YNbO4 [P2/c] was studied in PBE, where its ΔH_f equals -3.24 eV/atom.
Within PET-OMat-S+D3(BJ) (machine-learned potential), Sb incorporated on the Se sublattice (site 5 of 5) in TiSn₂SSe₅ [P3m1] (sublattice concentration 1/20) is found to have an energy of substitution of 1.41 eV.
AuAg [R-3m] was studied in PBE, where its volume equals 17.8 Å³ per atom.
Within PBE, SnSi₄C₃Ge₂ [R3m] is found to have a lattice parameter a of 3.504 angstrom, a c-axis length of 44.36 angstrom, a mass density of 4.354 g/cm³, an average nearest-neighbor distance ⟨d_NN⟩ of 2.075 angstrom and a closest atom–atom distance of 1.864 angstrom.
Within PBE, ordered In₀.₅Al₀.₅As₀.₅P₀.₅ [Pmn2₁] is found to have a volume of 24.8 Å³ per atom.
Within PBE, the (101̄0) facet of Pb₆S₅Se [P3̄m1] (t_film = 7.4 Å) is found to have a calculated E_g (direct) of 1.065 eV.
The (100) facet of Sc₄O₃Se₂S [C2] (t_film = 17.5 Å) was studied in LDA (remark: doubtful: the cells may differ in a second way, such as a distortion that only some of them made, so their differences needn't come from the stated change), where its electron affinity (EA) equals 3.53 eV.
Within rev-vdW-DF2, a sheet of Ga2TeSe [P63mc] (1 layer) (remark: doubtful) is found to have an IP of 5.64 eV.